Calculated properties

| Crystal | Symmetry | System | Theory | Remark | Electron band mass [m_0] | lab value |
|---|---|---|---|---|---|---|
| Cs$_{2}$PbTe$_{2}$ | Ibam, no. 72 | - | hybrid DFT (HSE06) | doubtful | 1.11 | - |
| C$_{4}$H$_{10}$ | P2$_{1}$/c, no. 14 | at p = 4 GPa | rVV10 | - | 1.87 | - |
| CH$_{7}$N$_{7}$O$_{4}$ | Pc, no. 7 | - | HSE06+D3 | - | 5.97 | - |
| Sr2CaGa2P4 | P1 | +1.5% uniaxial strain along [100], other dimensions held | DFT (PBEsol) | - | 0.39 | - |
| Ag2GaBSe4 | Aem2 | - | DFT (r2SCAN) | - | 0.11 | - |
| Ca3SnHf2O9 | P4/mmm | at 1.5 GPa | DFT (r2SCAN) | - | 0.42 | - |
| CdF2 | Pnma | - | BLYP | - | 0.34 | CdF2 (Fm-3m): electron mass 0.4 m_e |
| Ca4Sn2S3O5 | Pm | -0.5% biaxial strain in the (001) plane | DFT (PBEsol) | - | 0.31 | - |
| C$_{12}$H$_{12}$CrO$_{6}$ | R3, no. 146 | at p = 0.5 GPa | HSE06+D3(BJ) | doubtful: the result may have an error that comes from the set-up or the analysis | 4.11 | - |
| LiCa$_{2}$AgCl$_{6}$ | R3, no. 146 | -1% biaxial strain parallel to (0001) | AM05 | - | 0.53 | - |
| NaScAg$_{2}$Cl$_{6}$ | R3, no. 146 | - | optPBE-vdW | doubtful | 2.37 | - |
| Mg2HgZnSeTe3 | Pmm2 | - | DFT (PBEsol) | - | 0.10 | - |
| Ti$_{2}$SiGeO$_{8}$ | I$\bar{4}$m2, no. 119 | - | SCAN+rVV10 | - | 3.39 | - |
| Al6GaP4As3 | R3m | +1.6% biaxial strain in the (0001) plane | r2SCAN+D3(BJ) | - | 0.35 | - |
| C10H4Cl5NO2S | P-1 | -2% uniaxial strain along [001] | HSE06+D3(BJ) | - | 4.06 | - |
| KClF$_{6}$ | R$\bar{3}$m, no. 166 | - | DFT (r2SCAN) | doubtful | 1.75 | - |
| Sr$_{3}$HfTiMnO$_{9}$ | P3m1, no. 156 | lattice fixed to that of Ba$_{3}$HfTiMnO$_{9}$ | DFT (r2SCAN) | doubtful | 0.82 | - |
| Hf$_{2}$ZrMoO$_{8}$ | P$\bar{4}$2m, no. 111 | - | LAK | doubtful | 1.01 | - |
| AlB$_{4}$N$_{5}$ | I$\bar{4}$, no. 82 | - | DFT (PBEsol) | - | 0.41 | - |
| Al$_{2}$Ge$_{2}$TeSe | P2/m, no. 10 | - | r2SCAN+rVV10 | - | 0.33 | - |
| KFeAlH6 | P312 | on the lattice of KOsAlH6 | hybrid DFT (HSE06) | - | 1.47 | - |
| C$_{6}$H$_{2}$Br$_{2}$N$_{2}$O | P2$_{1}$2$_{1}$2$_{1}$, no. 19 | - | HSE06+D3(BJ) | - | 3.64 | - |
| C14H9I | Pnma | at 6 GPa | vdW-DF2 | doubtful: the result may have an error that comes from the set-up or the analysis | 1.00 | - |
| wurtz-kesterite Ag$_{2}$ZnSiS$_{4}$ | - | uniaxial strain ε = +1% along [001] | hybrid DFT (HSE06) | - | 0.23 | - |
| ordered PbS$_{0.5}$Se$_{0.5}$ | - | nanosheet, in-plane strain: +0.8%, biaxial | DFT (PBEsol) | doubtful | 0.14 | - |
| C$_{16}$H$_{4}$F$_{6}$P$_{2}$Se$_{2}$ | P$\bar{1}$, no. 2 | at p = 3 GPa | optB88-vdW | - | 3.54 | - |
| C$_{5}$H$_{4}$N$_{2}$O$_{3}$Te$_{2}$ | P$\bar{1}$, no. 2 | - | rVV10 | doubtful: the cell isn't fully relaxed | 1.92 | - |
| K$_{2}$MgC$_{2}$O$_{6}$ | R$\bar{3}$m, no. 166 | - | rSCAN | - | 1.12 | - |
| SnGe$_{3}$Se$_{3}$Te | Pm, no. 6 | -1.2% biaxial strain parallel to (001) | DFT (r2SCAN) | - | 0.23 | - |
| C4H12F4O2Se2Sn2 | P-1 | at 2 GPa | r2SCAN+D3(BJ) | - | 1.25 | - |
| ZnHfN$_{2}$ | I4$_{1}$/amd, no. 141 | - | vdW-DF-cx | - | 0.37 | - |
| zinc-blende SiGe | F-43m | -1% uniaxial strain along [001] | DFT (r2SCAN) | - | 0.27 | - |